Calculated properties

At the ωB97X-D3(BJ) level, the gas-phase ligand exchange Co(acac)2 + SiH2Cl2 → Co(acac)Cl + SiH2ClOC(CH3)(CHC(CH3)(O)) (acac: acetylacetonate) shows a Co-Cl distance (new bond in the first product) of 2.14 Å, a Co-Cl Mayer bond order (new bond in the first product) of 1.01, a Hirshfeld charge on the Co in the first product of 0.42 e, a Si-O distance (new bond in the second product) of 1.72 Å, a Si-O Mayer bond order (new bond in the second product) of 1.38 and a Hirshfeld charge on the Si in the second product of 0.35 e.
According to ωB97X-D3(BJ), the gas-phase silylation Co(tmeda)Cl2 + SiH2Cl2 → Co(SiHCl2)(tmeda)Cl + HCl (tmeda: tetramethylethylenediamine) has a Co-Cl distance (reacting bond in the first reactant) of 2.21 Å, a Co-Cl Mayer bond order (reacting bond in the first reactant) of 0.85, a Hirshfeld charge on the Co in the first reactant of 0.26 e, a H-Si distance (reacting bond in the second reactant) of 1.47 Å and a H-Si Mayer bond order (reacting bond in the second reactant) of 0.94.
According to ωB97X-D3(BJ), the reactant complex of the gas-phase protolysis CoCl2 + (CH3)2NNH2 → Co(CH3N(CH3)NH)Cl + HCl (quartet) has a Co-Cl distance (bond that the reaction breaks) of 2.18 Å, a Co-Cl Mayer bond order (bond that the reaction breaks) of 0.88, a H-N distance (bond that the reaction breaks) of 1.02 Å, a H-N Mayer bond order (bond that the reaction breaks) of 0.97, a Co-N distance (bond that the reaction forms) of 2.08 Å and a Co-N Mayer bond order (bond that the reaction forms) of 0.44.